DFT results

r²SCAN predicts that NaBiCr2O8 (I-4m2) has an E_form of -1.82 eV per atom.

r2SCAN+rVV10 gives ZrCsF₅ (P4/m, no. 83) an E_form of -3.80 eV per atom.

r²SCAN gives AlIn₂ZnLa (I4mm, no. 107) an E_form of -0.47 eV per atom.

r²SCAN gives Rb2ZnTiO4 (Cmc21) an E_form of -2.35 eV per atom.

r²SCAN predicts that SnHf₂B₂ (R3̄m, no. 166) has an E_form of -0.73 eV per atom.

r2SCAN+rVV10 predicts that YNaSe₂ (R3̄m, no. 166) has an E_form of -2.00 eV per atom.

r²SCAN gives CaTl2In (P4/mmm) an E_form of -0.32 eV per atom.

PBE0 predicts that NaCON (R3̄c, no. 167) has an E_form of -1.05 eV per atom.

r²SCAN gives Tc₂BH (Cmcm, no. 63) an E_form of -0.14 eV per atom.

r²SCAN predicts that yttrium scandium gallium garnet (YSGG) has an E_form of -3.26 eV per atom.

r²SCAN predicts that Pd₇Ca₈ (Pm3̄m, no. 221) has an E_form of -0.63 eV per atom.

r2SCAN+rVV10 predicts that Bi₂BaLi₂S₂ (R3̄m, no. 166) has an E_form of -1.18 eV per atom.

r²SCAN gives ZnPbGeSe₄ (I222, no. 23) an E_form of -0.53 eV per atom.

r2SCAN+rVV10 gives SnAl₂CdSb₄ (I4̄2m, no. 121) an E_form of -0.14 eV per atom.

r²SCAN gives wolframite-type scandium tantalate an E_form of -3.48 eV per atom.

r²SCAN gives TcMoW₂ (Fm3̄m, no. 225) an E_form of 0.02 eV per atom.

vdW-DF3-opt2 predicts that NbAuCd₂F₆ (P3̄1m, no. 162) has an E_form of -2.24 eV per atom.

r²SCAN predicts that PtTiZr₂ (P4₂/mmc, no. 131) has an E_form of -0.58 eV per atom.

r2SCAN+rVV10 gives TlAuCl₄ (thallium tetrachloroaurate) (I4₁/a, no. 88) an E_form of -0.74 eV per atom.

r2SCAN+rVV10 predicts that Cs₂TeBr₆ (cesium tellurium bromide) (P3̄m1, no. 164) has an E_form of -1.23 eV per atom.

r²SCAN gives Ti₄HfN₅ (R3̄m, no. 166) an E_form of -1.91 eV per atom.

r²SCAN gives Al₄O₉B₂ (Cmc2₁, no. 36) an E_form of -3.07 eV per atom. Experimentally, Al4O9B2 (orthorhombic) has a formation enthalpy of -4690.7 kJ/mol (298 K).

r²SCAN predicts that Cd₅PtTh₃ (P6̄2m, no. 189) has an E_form of -0.41 eV per atom.

GGA-PBEsol gives Ag₂PdY₂La (P4/mmm, no. 123) an E_form of -0.48 eV per atom.

HSE predicts that Li₄CN₂F₂ (Pmna, no. 53) has an E_form of -1.70 eV per atom.

r²SCAN predicts that 1T-niobium diselenide has an E_form of -0.96 eV per atom.

r2SCAN+rVV10 gives LiGaO₂ (lithium gallate) (P4̄m2, no. 115) an E_form of -2.22 eV per atom.

r²SCAN predicts that SrCaTe₂O₆ (P2₁/m, no. 11) has an E_form of -2.09 eV per atom.

r²SCAN gives MgSrLi₂Sb₂ (P3m1, no. 156) an E_form of -0.92 eV per atom.

r2SCAN+rVV10 gives BiSrK (P4/nmm, no. 129) an E_form of -0.83 eV per atom.

r2SCAN+D4 gives WSBr₄ (tungsten thiotetrabromide) (I4, no. 79) an E_form of -0.57 eV per atom.

r²SCAN gives Th₂GeAs (R3̄m, no. 166) an E_form of -1.28 eV per atom.